Calculated properties

La3SbTe2 (C2/c) by r2SCAN+rVV10 => electrons per atom (filled shells, La 5d) 2.1, electrons per atom (filled shells, La 4f) 0.2, band centre from the Fermi level (filled shells, La 4f) -2.02 eV, electrons per atom (filled shells, Sb 5s) 1.5, band centre from the Fermi level (filled shells, Sb 5s) -9.38 eV, electrons per atom (filled shells, Sb 5p) 3.7
KAgF3 (Pnma) by DFT-r2SCAN => electrons per atom (filled shells, K 3p) 6.0, band centre from the valence band top (filled shells, K 3p) -11.85 eV, electrons per atom (filled shells, Ag 4d) 9.3, band centre from the valence band top (filled shells, Ag 4d) -2.99 eV, electrons per atom (filled shells, F 2p) 5.7, band centre from the valence band top (filled shells, F 2p) -3.65 eV
Sr3CaZn2 (P4mm) by DFT-r2SCAN => electrons per atom (filled shells, Zn 3d) 10, band centre from the Fermi level (filled shells, Zn 3d) -7.10 eV
C32H30N2O8 (P1) by r2SCAN+rVV10 => electrons per atom (filled shells, N 2p) 2.7, band centre from the valence band top (filled shells, N 2p) -7.07 eV
RbNaTiS3 (Cmcm) by r2SCAN+rVV10 => electrons per atom (filled shells, Rb 4p) 6.0, band centre from the valence band top (filled shells, Rb 4p) -10.27 eV, electrons per atom (filled shells, Ti 3d) 2.6, electrons per atom (filled shells, S 3p) 4.9, band centre from the valence band top (filled shells, S 3p) -1.74 eV
Mg4Pt2Ag3 (C2/m) by DFT-r2SCAN => electrons per atom (filled shells, Pt 5d) 9.5, band centre from the Fermi level (filled shells, Pt 5d) -3.06 eV, electrons per atom (filled shells, Ag 4d) 9.9, band centre from the Fermi level (filled shells, Ag 4d) -5.28 eV
Mg2TiRh4Ge (P4/mmm) by DFT-r2SCAN => electrons per atom (filled shells, Ti 3d) 2.7, band centre from the Fermi level (filled shells, Ti 3d) -3.03 eV, electrons per atom (filled shells, Rh 4d) 8.6, band centre from the Fermi level (filled shells, Rh 4d) -3.15 eV, electrons per atom (filled shells, Ge 4s) 1.4, band centre from the Fermi level (filled shells, Ge 4s) -10.13 eV
La8CoPt2 (C2/m) by DFT-r2SCAN => electrons per atom (filled shells, Pt 5d) 8.8, band centre from the Fermi level (filled shells, Pt 5d) -3.63 eV
RbGdBeF6 (P21/m) by DFT-r2SCAN => electrons per atom (filled shells, Rb 4p) 5.9, band centre from the valence band top (filled shells, Rb 4p) -6.60 eV, electrons per atom (filled shells, Gd 5d) 0.9, band centre from the valence band top (filled shells, Gd 5d) -2.27 eV, electrons per atom (filled shells, Gd 4f) 7.0, band centre from the valence band top (filled shells, Gd 4f) -0.54 eV
Ti6Zn5Ga (Cmmm) by DFT-r2SCAN => electrons per atom (filled shells, Ga 4p) 3.0, band centre from the Fermi level (filled shells, Ga 4p) -2.98 eV
Li2BaIn2Sn2 (R-3m) by DFT-r2SCAN => electrons per atom (filled shells, Ba 5p) 6.0, band centre from the Fermi level (filled shells, Ba 5p) -14.57 eV, electrons per atom (filled shells, In 5s) 1.1, band centre from the Fermi level (filled shells, In 5s) -6.64 eV, electrons per atom (filled shells, In 5p) 2.4, band centre from the Fermi level (filled shells, In 5p) -3.56 eV
KCeO2 (R-3m) by r2SCAN+U => electrons per atom (filled shells, K 3p) 5.9, band centre from the valence band top (filled shells, K 3p) -15.28 eV, electrons per atom (filled shells, Ce 5d) 1.2, band centre from the valence band top (filled shells, Ce 5d) -4.39 eV, electrons per atom (filled shells, Ce 4f) 1.2, band centre from the valence band top (filled shells, Ce 4f) -0.49 eV
WAl (Fd-3m) by DFT-r2SCAN => electrons per atom (filled shells, W 5d) 5.2, band centre from the Fermi level (filled shells, W 5d) -2.55 eV, electrons per atom (filled shells, Al 3p) 2.2, band centre from the Fermi level (filled shells, Al 3p) -4.25 eV
Ba2CuF7 (C2/c) by DFT-r2SCAN => electrons per atom (filled shells, Ba 5p) 5.9, band centre from the valence band top (filled shells, Ba 5p) -9.15 eV, electrons per atom (filled shells, Cu 3d) 8.8, band centre from the valence band top (filled shells, Cu 3d) -2.81 eV, electrons per atom (filled shells, F 2p) 5.7, band centre from the valence band top (filled shells, F 2p) -2.08 eV
Na2(HPO3F)2·5H2O (C2/c) by r2SCAN+rVV10 => electrons per atom (filled shells, F 2p) 5.5, band centre from the valence band top (filled shells, F 2p) -4.73 eV
LaNi2GaGe (P4/nmm) by DFT-r2SCAN => electrons per atom (filled shells, Ge 4p) 3.1, band centre from the Fermi level (filled shells, Ge 4p) -3.11 eV
Rb6AgCl5 (C2/m) by r2SCAN+rVV10 => electrons per atom (filled shells, Rb 4p) 6.0, band centre from the valence band top (filled shells, Rb 4p) -10.80 eV, electrons per atom (filled shells, Ag 4d) 10, band centre from the valence band top (filled shells, Ag 4d) -2.71 eV, electrons per atom (filled shells, Cl 3p) 5.8, band centre from the valence band top (filled shells, Cl 3p) -2.90 eV
C15b-type YbCu4In by DFT-r2SCAN => electrons per atom (filled shells, In 5s) 1.1, band centre from the Fermi level (filled shells, In 5s) -6.10 eV, electrons per atom (filled shells, In 5p) 2.6, band centre from the Fermi level (filled shells, In 5p) -2.84 eV
WSeS (P-6m2) by r2SCAN+rVV10 => electrons per atom (filled shells, W 5d) 4.9, band centre from the valence band top (filled shells, W 5d) -3.57 eV, electrons per atom (filled shells, Se 4p) 4.2, band centre from the valence band top (filled shells, Se 4p) -3.63 eV, electrons per atom (filled shells, S 3p) 4.3, band centre from the valence band top (filled shells, S 3p) -4.36 eV
Cu2O3 (R-3c) by DFT-r2SCAN => electrons per atom (filled shells, Cu 3d) 8.9, band centre from the valence band top (filled shells, Cu 3d) -3.65 eV, electrons per atom (filled shells, O 2p) 5.0, band centre from the valence band top (filled shells, O 2p) -3.46 eV
CaYRh (I4mm) by r2SCAN+rVV10 => electrons per atom (filled shells, Y 4d) 2.1, band centre from the Fermi level (filled shells, Y 4d) -1.84 eV, electrons per atom (filled shells, Rh 4d) 8.6, band centre from the Fermi level (filled shells, Rh 4d) -2.36 eV
La5NiPb3 (P63/mcm) by DFT-r2SCAN => electrons per atom (filled shells, Pb 6s) 1.5, band centre from the Fermi level (filled shells, Pb 6s) -8.34 eV, electrons per atom (filled shells, Pb 6p) 3.0, band centre from the Fermi level (filled shells, Pb 6p) -1.52 eV
Hf3SnC (Cmcm) by DFT-r2SCAN => electrons per atom (filled shells, C 2p) 3.3, band centre from the Fermi level (filled shells, C 2p) -3.67 eV
RbHgInI4 (C2/m) by r2SCAN+rVV10 => electrons per atom (filled shells, In 5p) 1.7, electrons per atom (filled shells, I 5p) 5.3, band centre from the valence band top (filled shells, I 5p) -2.05 eV